DFT results

With DFT-PBE, we obtain for ferruccite (NaBF4) (Cmcm, #63) (shear strain of +3.6% between the [010] and [001] directions) (remark: doubtful) a hole mass (harmonic mean over directions) of 7.108 m_e.

With DFT-PBEsol, we obtain for Sr2HfPbO6 (I4/m) (remark: doubtful) a hole mass (harmonic mean over directions) of 1.473 m_e.